Simulation summary

Formula  Space group  Case  Theory  Result
wurtzite AlSb  P63mc  -0.75% uniaxial strain along [0001]  revPBE+D3(BJ)  lowest zone-center optical phonon frequency (negative if imaginary) 42.97 cm-1
magnesium strontium tin sulfide Mg₂SrSn₂S₅  I4/mmm, no. 139  -  SevenNet-0 (machine-learned potential)  lowest zone-center optical phonon frequency (negative if imaginary) -77.51 cm-1
lead hafnium oxide PbHfO₃  P4mm, no. 99  -  GGA-PBEsol  lowest zone-center optical phonon frequency (negative if imaginary) -53.45 cm-1
elpasolite Cs2LiYCl6  Fm-3m  at 1.5 GPa  DFT-LDA  lowest zone-center optical phonon frequency (negative if imaginary) 51.98 cm-1; average ε_∞ 3.351
iridium oxide IrO₂  Pa3̄, no. 205  biaxially strained by -1% in the (111) plane  PET-OMat-S (machine-learned potential)  lowest zone-center optical phonon frequency (negative if imaginary) 187.2 cm-1
Ca2SiCO6  R32  -  GGA-PBE  lowest zone-center optical phonon frequency (negative if imaginary) 127.6 cm-1
platinum sulfide PtS₂  -  two-dimensional (2D) nanosheet, under an in-plane biaxial strain of +4.8%  GFN1-xTB (tight binding)  lowest zone-center optical phonon frequency (negative if imaginary) 245.7 cm-1
yttrium aluminum nitride YAlN₂  P3m1, no. 156  -  PET-OMat-S+D3(BJ) (machine-learned potential)  lowest zone-center optical phonon frequency (negative if imaginary) 160.6 cm-1
rock-salt CaTe  -  [001] axis strained uniaxially by +1%  PET-MAD-S 1.6 (machine-learned potential)  lowest zone-center optical phonon frequency (negative if imaginary) 144.8 cm-1
Cd₂SeS  P4̄m2, no. 115  biaxially strained by +1.5% in the (001) plane  SevenNet-0 (machine-learned potential)  lowest zone-center optical phonon frequency (negative if imaginary) 51.19 cm-1
h-BN  -  -  rev-vdW-DF2  lowest zone-center optical phonon frequency (negative if imaginary) 36.08 cm-1
B₂AlAsSb₂  P3m1, no. 156  -  MACE-MPA-0 (machine-learned potential)  lowest zone-center optical phonon frequency (negative if imaginary) 66.42 cm-1
CoPt  P63/mmc  -  PET-OMat-S (machine-learned potential)  lowest zone-center optical phonon frequency (negative if imaginary) 66.39 cm-1
rock-salt LaP  Fm-3m  +1.2% biaxial strain in the (001) plane  RPBE  lowest zone-center optical phonon frequency (negative if imaginary) 135.2 cm-1
B2 VRu  Pm-3m  +1% biaxial strain in the (001) plane  GGA-PBE  lowest zone-center optical phonon frequency (negative if imaginary) 61.37 cm-1
ruthenium germanide RuGe₂  Cmce, no. 64  -  MACE-MPA-0 (machine-learned potential)  lowest zone-center optical phonon frequency (negative if imaginary) 26.65 cm-1